Relaxed structures from a DFT study of P on C's site at the C core of the Frank partial of vacancy type in SiC (P63mc)

They can include metastable forms and reference structures, such as a clean host or a free molecule. Learned potentials proposed many of the starting structures, and made any amorphous part.

The defect in the dipole's cell (C359PSi360, charge -1), relaxed in r2SCAN:
720
Lattice="15.9459 -19.0004 0.0069 16.0182 19.0004 0.1043 0 0 12.3107" pbc="T T T"
C 14.199 -6.488 0.044
Si 24.799 -8.034 0.065
C 19.483 -6.546 0.061
Si 15.987 -5.929 0.058
Si 21.239 -5.859 0.065
C 16.034 -4.06 0.086
C 21.255 -4.001 0.078
C 10.716 -3.712 0.061
Si 17.802 -3.435 0.086
Si 12.562 -3.341 0.091
C 17.876 -1.566 0.109
Si 16.143 -0.935 0.127
Si 21.355 -0.9 0.099
C 16.12 0.929 0.145
C 21.243 0.917 0.136
Si 19.531 1.542 0.128
C 8.978 2.866 0.109
C 14.292 3.409 0.139
C 19.489 3.418 0.111
Si 10.739 3.753 0.139
Si 21.259 3.964 0.102
Si 16.036 4.054 0.123
C 10.686 5.606 0.105
Si 7.114 5.752 0.061
C 21.278 5.838 0.09
C 16.01 5.929 0.104
Si 12.461 6.378 0.105
Si 17.775 6.564 0.096
C 7.127 7.654 0.061
C 12.468 8.255 0.089
C 17.768 8.459 0.083
Si 10.661 8.687 0.082
Si 15.993 9.075 0.084
C 10.663 10.565 0.067
C 12.715 -1.517 0.168
Si 11.018 -0.875 0.228
Si 14.395 1.549 0.175
C 11.078 0.916 0.281
Si 9.277 1.05 0.377
C 8.007 -3.378 1.449
Si 4.445 -2.313 1.442
C 4.451 -0.344 1.382
Si 6.233 0.35 1.397
C 16.778 -16.751 1.488
C 18.614 -14.195 1.525
C 13.237 -14.034 1.518
Si 15.028 -13.486 1.524
Si 20.397 -13.508 1.549
C 15.044 -11.567 1.546
C 9.733 -11.101 1.528
Si 13.286 -10.823 1.542
C 7.946 -8.396 1.51
Si 11.517 -8.153 1.543
C 6.162 -5.693 1.486
Si 7.977 -5.279 1.488
C 2.625 -2.903 1.461
Si 0.773 0.325 1.453
C 6.315 2.321 1.506
Si 2.647 2.886 1.483
C 20.4 -11.584 1.572
Si 18.606 -10.991 1.561
C 18.599 -9.094 1.577
C 13.269 -8.929 1.556
C 23.925 -8.747 1.601
Si 16.831 -8.454 1.574
Si 22.119 -8.3 1.592
C 16.846 -6.567 1.594
C 22.119 -6.437 1.602
C 11.523 -6.268 1.557
Si 18.614 -5.933 1.601
Si 13.345 -5.835 1.586
Si 23.867 -5.702 1.604
C 18.649 -4.065 1.621
C 13.403 -3.986 1.626
C 23.845 -3.889 1.607
Si 15.192 -3.418 1.63
Si 20.403 -3.399 1.62
Si 9.83 -3.029 1.605
Si 25.488 -2.954 1.605
C 29.111 -2.934 1.596
C 20.491 -1.546 1.637
Si 24.221 -1.068 1.599
Si 18.739 -0.933 1.648
C 30.896 -0.306 1.579
C 25.292 0.465 1.564
Si 27.185 0.526 1.585
C 27.374 2.523 1.603
Si 29.182 3.025 1.604
Si 8.035 3.317 1.633
C 22.098 3.348 1.641
Si 23.885 3.78 1.611
C 8.023 5.218 1.613
C 23.936 5.64 1.615
C 13.371 5.842 1.647
C 18.641 5.927 1.636
Si 25.755 5.993 1.622
Si 9.777 6.102 1.637
Si 15.129 6.536 1.641
Si 20.422 6.491 1.629
C 9.797 7.982 1.622
Si 7.982 8.38 1.603
C 15.123 8.423 1.626
C 20.418 8.381 1.619
Si 23.994 8.707 1.619
Si 13.33 8.944 1.625
Si 18.657 9.065 1.621
C 13.318 10.843 1.61
C 18.64 10.968 1.61
Si 11.509 11.307 1.605
Si 22.2 11.392 1.608
Si 16.856 11.628 1.608
C 11.495 13.219 1.599
C 16.839 13.553 1.595
Si 13.214 14.094 1.597
Si 18.632 14.166 1.588
Si 14.966 16.756 1.581
C 15.287 -1.556 1.668
Si 13.568 -0.916 1.703
C 13.576 0.925 1.73
C 18.678 0.927 1.667
Si 22.196 1.479 1.684
Si 16.958 1.56 1.679
C 11.678 3.322 1.69
C 16.893 3.438 1.662
Si 13.415 3.992 1.675
Si 18.648 4.047 1.65
C 9.949 -1.191 1.782
Si 11.848 1.51 1.794
C 8.764 -0.075 2.016
C 7.284 -0.553 2.614
Si 7.173 -2.519 2.918
C 14.042 -16.691 3.034
Si 15.863 -16.096 3.034
C 8.839 -5.969 3.035
Si 5.31 -4.961 3.018
C 5.343 -3.006 2.981
C 1.702 -0.324 2.983
Si 3.523 0.314 2.953
C 3.571 2.246 3.015
C 15.913 -14.17 3.058
Si 17.706 -13.55 3.069
Si 12.381 -13.299 3.06
C 17.717 -11.633 3.094
C 12.388 -11.381 3.077
Si 15.941 -10.966 3.09
Si 21.263 -10.878 3.12
Si 10.638 -10.578 3.069
C 15.937 -9.072 3.107
C 21.253 -8.995 3.126
C 10.604 -8.682 3.076
Si 14.18 -8.366 3.101
Si 19.474 -8.43 3.121
Si 24.799 -8.033 3.142
Si 8.851 -7.869 3.052
C 14.199 -6.488 3.123
C 19.483 -6.546 3.138
C 24.801 -6.168 3.143
Si 15.987 -5.929 3.136
Si 21.239 -5.859 3.142
Si 10.667 -5.582 3.097
Si 26.519 -5.251 3.144
C 10.712 -3.714 3.14
Si 22.994 -3.305 3.146
C 26.492 -3.328 3.143
Si 28.156 -2.323 3.135
C 23.155 -1.421 3.145
C 28.079 -0.271 3.124
Si 29.953 0.353 3.123
Si 24.455 1.259 3.091
Si 5.376 2.942 3.05
C 24.711 3.099 3.143
Si 26.541 3.317 3.146
C 5.373 4.886 3.085
Si 7.114 5.754 3.141
C 7.126 7.656 3.139
C 10.663 10.565 3.145
C 21.303 10.836 3.149
C 15.974 10.98 3.149
Si 14.173 11.555 3.147
Si 19.538 11.576 3.145
C 14.147 13.494 3.137
C 19.527 13.502 3.128
Si 15.924 14.187 3.133
C 15.902 16.115 3.12
Si 17.717 16.749 3.105
C 16.035 -4.06 3.164
C 21.255 -4 3.155
Si 17.802 -3.435 3.164
Si 12.556 -3.34 3.167
C 17.876 -1.566 3.187
C 12.694 -1.513 3.239
Si 16.144 -0.934 3.205
Si 21.356 -0.9 3.176
C 16.122 0.93 3.223
C 21.244 0.917 3.214
Si 19.532 1.542 3.205
C 8.983 2.861 3.188
C 14.293 3.41 3.216
C 19.49 3.418 3.189
Si 10.735 3.749 3.217
Si 21.259 3.964 3.18
Si 16.037 4.055 3.2
C 26.607 5.25 3.159
C 10.686 5.605 3.183
C 21.278 5.839 3.168
C 16.01 5.93 3.181
Si 23.079 6.312 3.157
Si 12.46 6.378 3.183
Si 17.776 6.564 3.174
C 23.077 8.196 3.158
C 12.468 8.255 3.167
C 17.768 8.459 3.162
Si 10.661 8.687 3.16
Si 21.322 8.94 3.158
Si 15.993 9.076 3.162
Si 10.986 -0.875 3.294
C 11.041 0.914 3.346
Si 14.397 1.551 3.254
Si 9.224 1.021 3.454
Si 6.34 0.246 4.324
C 4.483 -0.352 4.438
Si 7.972 -5.235 4.549
C 7.999 -3.32 4.49
C 2.626 -2.902 4.538
Si 4.449 -2.307 4.511
Si 0.769 0.326 4.532
C 16.776 -16.75 4.567
C 18.612 -14.193 4.604
C 13.236 -14.034 4.596
Si 15.027 -13.486 4.601
Si 20.396 -13.503 4.629
C 15.044 -11.566 4.624
C 9.733 -11.101 4.606
Si 18.605 -10.989 4.639
Si 13.286 -10.823 4.62
C 13.268 -8.929 4.634
C 7.945 -8.395 4.588
Si 11.517 -8.152 4.621
C 11.524 -6.267 4.635
C 6.166 -5.679 4.561
C 25.292 0.465 4.641
C 6.339 2.296 4.561
Si 2.646 2.887 4.561
C 20.399 -11.581 4.651
C 18.599 -9.093 4.655
C 23.925 -8.746 4.679
Si 16.831 -8.454 4.651
Si 22.12 -8.3 4.67
C 16.847 -6.567 4.672
C 22.119 -6.437 4.68
Si 18.614 -5.933 4.679
Si 13.345 -5.834 4.663
Si 23.867 -5.702 4.681
C 18.65 -4.065 4.698
C 13.401 -3.984 4.702
C 23.845 -3.889 4.684
Si 15.19 -3.417 4.707
Si 20.403 -3.399 4.697
Si 9.821 -3.015 4.681
Si 25.488 -2.954 4.683
C 29.11 -2.934 4.674
C 15.28 -1.554 4.742
C 20.492 -1.546 4.714
Si 24.221 -1.069 4.676
Si 18.74 -0.933 4.725
C 30.893 -0.306 4.658
Si 27.184 0.526 4.662
C 18.68 0.927 4.744
C 27.373 2.523 4.681
Si 29.181 3.025 4.682
Si 8.035 3.313 4.703
C 22.098 3.348 4.719
C 16.894 3.439 4.739
Si 23.885 3.78 4.688
Si 18.649 4.047 4.728
C 8.026 5.219 4.689
C 23.936 5.64 4.693
C 13.371 5.842 4.725
C 18.642 5.928 4.714
Si 25.755 5.994 4.7
Si 9.777 6.102 4.714
Si 15.129 6.536 4.718
Si 20.422 6.492 4.707
C 9.797 7.983 4.7
Si 7.983 8.38 4.68
C 15.122 8.423 4.704
C 20.418 8.382 4.698
Si 23.994 8.708 4.698
Si 13.33 8.945 4.703
Si 18.658 9.068 4.698
C 13.318 10.843 4.688
C 18.642 10.972 4.686
Si 11.509 11.307 4.683
Si 22.203 11.403 4.685
Si 16.858 11.63 4.685
C 11.495 13.219 4.677
C 16.841 13.554 4.672
Si 13.214 14.094 4.675
Si 18.636 14.169 4.665
Si 14.965 16.756 4.659
Si 13.558 -0.915 4.774
C 13.566 0.926 4.8
Si 22.196 1.479 4.763
Si 16.96 1.561 4.755
C 11.678 3.32 4.764
Si 13.413 3.991 4.751
C 9.952 -1.181 4.863
Si 11.832 1.506 4.858
C 8.768 -0.068 5.104
C 7.288 -0.559 5.676
Si 7.18 -2.513 5.984
Si 3.548 0.312 6.009
C 14.041 -16.69 6.112
Si 15.86 -16.095 6.11
C 15.911 -14.169 6.136
Si 17.704 -13.549 6.145
Si 12.381 -13.298 6.138
Si 10.637 -10.576 6.147
Si 8.849 -7.859 6.125
C 8.835 -5.953 6.103
Si 5.312 -4.954 6.093
C 5.346 -3.002 6.056
C 1.712 -0.323 6.054
C 3.578 2.243 6.086
Si 5.39 2.923 6.105
C 17.716 -11.632 6.172
C 12.387 -11.381 6.155
Si 15.941 -10.966 6.167
Si 21.263 -10.876 6.196
C 15.937 -9.071 6.184
C 21.253 -8.993 6.204
C 10.602 -8.679 6.153
Si 14.18 -8.366 6.178
Si 19.474 -8.429 6.199
Si 24.799 -8.033 6.22
C 14.2 -6.488 6.199
C 19.483 -6.546 6.216
C 24.801 -6.167 6.22
Si 15.987 -5.928 6.213
Si 21.239 -5.859 6.22
Si 10.665 -5.576 6.172
Si 26.518 -5.252 6.222
C 16.035 -4.06 6.24
C 21.255 -4 6.233
C 10.711 -3.708 6.216
Si 17.802 -3.435 6.24
Si 12.555 -3.337 6.243
Si 22.994 -3.305 6.224
C 26.491 -3.328 6.221
Si 28.156 -2.323 6.213
C 23.154 -1.421 6.223
C 28.076 -0.271 6.202
Si 29.949 0.353 6.2
Si 24.455 1.259 6.169
C 24.711 3.099 6.221
Si 26.541 3.317 6.224
C 5.377 4.88 6.156
C 26.607 5.25 6.237
Si 7.114 5.753 6.215
C 21.278 5.838 6.246
Si 23.078 6.312 6.234
C 7.126 7.657 6.216
C 23.076 8.195 6.235
C 12.468 8.255 6.244
C 17.768 8.46 6.238
Si 10.661 8.687 6.237
Si 21.323 8.942 6.234
Si 15.993 9.076 6.239
C 10.663 10.565 6.223
C 21.304 10.841 6.225
C 15.974 10.98 6.226
Si 14.174 11.555 6.225
Si 19.539 11.579 6.222
C 14.147 13.494 6.215
C 19.529 13.505 6.206
Si 15.926 14.187 6.21
C 15.903 16.116 6.197
Si 17.72 16.751 6.18
C 17.877 -1.566 6.262
C 12.695 -1.511 6.316
Si 16.144 -0.934 6.278
Si 21.356 -0.9 6.254
C 16.121 0.93 6.296
C 21.244 0.917 6.292
Si 19.532 1.542 6.283
Si 14.397 1.551 6.324
C 8.987 2.866 6.263
C 14.293 3.411 6.292
C 19.49 3.418 6.267
Si 10.737 3.751 6.292
Si 21.259 3.964 6.258
Si 16.037 4.055 6.277
C 10.688 5.606 6.259
C 16.01 5.93 6.259
Si 12.46 6.378 6.26
Si 17.776 6.565 6.251
Si 10.988 -0.87 6.369
C 11.047 0.919 6.422
Si 9.23 1.028 6.527
Si 6.342 0.239 7.345
C 4.483 -0.353 7.51
C 16.776 -16.75 7.641
C 6.167 -5.678 7.639
Si 7.973 -5.233 7.623
C 8.002 -3.318 7.569
C 2.627 -2.902 7.615
Si 4.45 -2.306 7.582
Si 0.767 0.326 7.601
C 6.341 2.297 7.63
Si 2.646 2.887 7.63
C 18.612 -14.193 7.678
C 13.236 -14.034 7.673
Si 15.027 -13.486 7.679
Si 20.395 -13.502 7.698
C 15.044 -11.566 7.702
C 20.399 -11.58 7.726
C 9.733 -11.1 7.683
Si 18.604 -10.989 7.716
Si 13.286 -10.822 7.697
C 18.598 -9.093 7.732
C 13.268 -8.928 7.711
Si 16.831 -8.453 7.729
C 7.945 -8.394 7.662
Si 22.119 -8.3 7.748
Si 11.517 -8.151 7.697
C 16.846 -6.566 7.749
C 11.524 -6.266 7.71
Si 13.345 -5.834 7.739
C 30.892 -0.306 7.732
C 25.291 0.465 7.719
Si 27.184 0.526 7.74
C 16.842 13.554 7.75
Si 18.636 14.17 7.741
Si 14.965 16.756 7.736
C 23.925 -8.746 7.756
C 22.119 -6.437 7.758
Si 18.614 -5.933 7.757
Si 23.867 -5.702 7.759
C 18.649 -4.064 7.776
C 13.403 -3.985 7.776
C 23.844 -3.889 7.762
Si 15.192 -3.418 7.782
Si 20.403 -3.399 7.775
Si 9.824 -3.011 7.757
Si 25.488 -2.954 7.761
C 29.11 -2.934 7.752
C 15.288 -1.555 7.816
C 20.491 -1.546 7.792
Si 24.221 -1.069 7.754
Si 13.57 -0.915 7.844
Si 18.738 -0.933 7.802
C 18.678 0.927 7.821
Si 22.195 1.479 7.841
Si 16.957 1.56 7.832
C 27.373 2.523 7.759
Si 29.181 3.025 7.76
Si 8.037 3.316 7.773
C 11.682 3.325 7.839
C 22.098 3.348 7.797
C 16.893 3.438 7.817
Si 23.885 3.78 7.766
Si 13.416 3.993 7.828
Si 18.648 4.047 7.805
C 8.026 5.221 7.766
C 23.936 5.64 7.771
C 13.372 5.843 7.802
C 18.641 5.927 7.791
Si 25.755 5.994 7.777
Si 9.778 6.103 7.791
Si 15.13 6.537 7.796
Si 20.422 6.492 7.784
C 9.797 7.983 7.778
Si 7.983 8.38 7.757
C 15.123 8.423 7.781
C 20.418 8.382 7.774
Si 23.994 8.709 7.773
Si 13.33 8.945 7.78
Si 18.658 9.068 7.775
C 13.318 10.843 7.766
C 18.642 10.972 7.763
Si 11.509 11.307 7.761
Si 22.204 11.404 7.761
Si 16.858 11.63 7.762
C 11.495 13.219 7.754
Si 13.214 14.094 7.752
C 9.955 -1.176 7.942
C 13.578 0.927 7.872
Si 11.851 1.513 7.924
C 8.768 -0.056 8.173
C 7.282 -0.551 8.717
C 5.347 -3.003 9.134
Si 7.177 -2.515 9.056
C 1.697 -0.324 9.124
Si 3.516 0.312 9.067
C 14.042 -16.691 9.19
Si 15.863 -16.096 9.187
C 15.913 -14.17 9.213
Si 17.706 -13.55 9.222
Si 12.381 -13.299 9.216
C 17.717 -11.633 9.249
C 12.388 -11.381 9.233
Si 15.941 -10.966 9.245
Si 10.638 -10.577 9.224
C 10.604 -8.681 9.23
Si 8.852 -7.866 9.199
C 8.841 -5.964 9.173
Si 10.669 -5.579 9.247
Si 5.313 -4.959 9.17
Si 24.454 1.26 9.247
C 3.572 2.246 9.158
Si 5.376 2.948 9.161
C 5.373 4.89 9.227
Si 21.263 -10.878 9.274
C 15.937 -9.072 9.262
C 21.253 -8.995 9.281
Si 14.18 -8.366 9.256
Si 19.474 -8.43 9.277
Si 24.799 -8.033 9.298
C 14.199 -6.488 9.277
C 19.483 -6.546 9.294
C 24.801 -6.168 9.298
Si 15.986 -5.928 9.29
Si 21.239 -5.859 9.298
Si 26.519 -5.251 9.3
C 16.034 -4.06 9.318
C 21.255 -4 9.311
C 10.716 -3.71 9.29
Si 17.802 -3.435 9.318
Si 12.562 -3.34 9.318
Si 22.994 -3.305 9.302
C 26.492 -3.328 9.298
Si 28.156 -2.323 9.29
C 17.876 -1.566 9.341
C 23.154 -1.421 9.3
Si 21.355 -0.9 9.332
C 28.078 -0.271 9.28
Si 29.952 0.353 9.277
C 8.992 2.872 9.339
C 24.711 3.099 9.299
Si 26.541 3.317 9.302
C 19.489 3.418 9.344
Si 21.258 3.964 9.335
C 26.607 5.25 9.314
C 10.689 5.607 9.337
Si 7.114 5.756 9.291
C 21.278 5.838 9.323
C 16.01 5.929 9.337
Si 23.079 6.313 9.312
Si 12.462 6.379 9.338
Si 17.775 6.564 9.329
C 7.126 7.657 9.293
C 23.077 8.196 9.312
C 12.468 8.255 9.322
C 17.768 8.459 9.315
Si 10.661 8.687 9.315
Si 21.323 8.941 9.311
Si 15.993 9.076 9.317
C 10.663 10.565 9.3
C 21.304 10.839 9.301
C 15.974 10.98 9.303
Si 14.173 11.555 9.302
Si 19.538 11.577 9.299
C 14.147 13.494 9.292
C 19.529 13.503 9.284
Si 15.924 14.187 9.286
C 15.902 16.115 9.274
Si 17.717 16.749 9.255
C 12.718 -1.516 9.386
Si 11.024 -0.869 9.428
Si 16.143 -0.934 9.357
C 16.12 0.929 9.376
C 21.242 0.917 9.37
Si 14.395 1.55 9.403
Si 19.531 1.542 9.36
C 14.292 3.41 9.371
Si 10.743 3.754 9.369
Si 16.036 4.054 9.355
C 11.079 0.921 9.483
Si 9.278 1.05 9.569
Si 6.21 0.354 10.276
C 8.017 -3.356 10.639
C 4.439 -0.349 10.571
C 16.778 -16.751 10.719
C 7.947 -8.395 10.74
C 6.168 -5.686 10.716
Si 7.983 -5.266 10.692
C 2.626 -2.903 10.693
Si 4.446 -2.315 10.655
Si 0.772 0.325 10.682
C 6.319 2.326 10.69
Si 2.647 2.886 10.709
C 18.614 -14.195 10.757
C 13.237 -14.034 10.751
Si 15.028 -13.486 10.757
Si 20.397 -13.507 10.779
C 15.044 -11.567 10.779
C 20.4 -11.584 10.805
C 9.733 -11.101 10.76
Si 18.605 -10.991 10.794
Si 13.286 -10.823 10.775
C 18.599 -9.094 10.81
C 13.268 -8.929 10.789
C 23.925 -8.747 10.834
Si 16.831 -8.454 10.806
Si 22.119 -8.3 10.825
Si 11.517 -8.152 10.775
C 16.846 -6.567 10.827
C 22.119 -6.437 10.836
C 11.523 -6.267 10.788
Si 18.614 -5.933 10.834
Si 13.345 -5.834 10.818
Si 23.867 -5.702 10.837
C 23.844 -3.889 10.84
Si 9.841 -3.017 10.833
Si 25.488 -2.954 10.838
C 29.111 -2.934 10.829
Si 24.221 -1.068 10.832
C 30.895 -0.306 10.812
C 25.292 0.465 10.797
Si 27.185 0.526 10.818
C 27.374 2.523 10.837
Si 29.182 3.025 10.837
Si 8.038 3.318 10.848
Si 23.884 3.78 10.844
C 8.024 5.219 10.842
C 23.936 5.64 10.848
Si 7.982 8.38 10.835
C 13.319 10.843 10.843
C 18.64 10.968 10.839
Si 11.509 11.307 10.838
Si 22.203 11.396 10.838
Si 16.857 11.628 10.84
C 11.495 13.219 10.832
C 16.839 13.553 10.827
Si 13.214 14.094 10.83
Si 18.632 14.165 10.818
Si 14.966 16.756 10.814
C 18.649 -4.065 10.854
C 13.403 -3.984 10.856
Si 15.192 -3.418 10.862
Si 20.402 -3.399 10.853
C 15.286 -1.556 10.898
C 20.49 -1.546 10.87
Si 13.567 -0.917 10.929
Si 18.738 -0.933 10.881
C 18.678 0.927 10.9
Si 22.195 1.479 10.917
Si 16.957 1.559 10.911
C 11.678 3.321 10.922
C 22.098 3.348 10.874
C 16.892 3.438 10.895
Si 13.415 3.991 10.908
Si 18.647 4.047 10.883
C 13.371 5.841 10.88
C 18.641 5.927 10.869
Si 25.755 5.993 10.855
Si 9.778 6.102 10.868
Si 15.129 6.536 10.874
Si 20.422 6.491 10.861
C 9.797 7.982 10.855
C 15.123 8.422 10.859
C 20.418 8.381 10.851
Si 23.995 8.708 10.851
Si 13.33 8.945 10.858
Si 18.657 9.066 10.851
C 10.031 -1.18 11.004
C 13.575 0.924 10.956
Si 11.847 1.508 11.011
C 8.934 -0.018 11.174
P 7.32 -0.533 11.867
C 5.322 -3.041 12.217
Si 7.174 -2.765 12.186
C 1.711 -0.324 12.209
Si 3.536 0.319 12.167
C 3.574 2.245 12.241
C 14.043 -16.691 12.267
Si 15.863 -16.096 12.266
C 15.914 -14.17 12.291
Si 17.706 -13.551 12.301
Si 12.381 -13.299 12.293
C 17.718 -11.634 12.327
C 12.388 -11.381 12.31
Si 15.941 -10.967 12.322
Si 10.638 -10.578 12.302
C 15.937 -9.072 12.34
C 10.604 -8.681 12.308
Si 14.18 -8.366 12.334
Si 8.852 -7.868 12.28
C 8.839 -5.965 12.26
Si 10.668 -5.582 12.328
Si 5.291 -4.995 12.25
Si 24.455 1.259 12.325
Si 5.377 2.928 12.261
C 5.377 4.877 12.311
Si 17.72 16.75 12.336
Si 21.264 -10.879 12.352
C 21.253 -8.996 12.359
Si 19.474 -8.43 12.354
C 24.801 -6.168 12.376
Si 26.519 -5.251 12.377
Si 22.994 -3.305 12.379
C 26.492 -3.328 12.376
Si 28.157 -2.323 12.368
C 23.154 -1.421 12.378
C 28.079 -0.271 12.358
Si 29.953 0.353 12.356
C 24.711 3.099 12.376
Si 26.541 3.317 12.379
C 26.607 5.25 12.392
Si 23.079 6.312 12.389
C 23.077 8.196 12.39
Si 21.322 8.938 12.389
C 21.302 10.836 12.379
C 15.974 10.98 12.382
Si 14.173 11.555 12.38
Si 19.532 11.567 12.377
C 14.147 13.494 12.37
C 19.515 13.489 12.361
Si 15.925 14.187 12.365
C 15.904 16.116 12.352
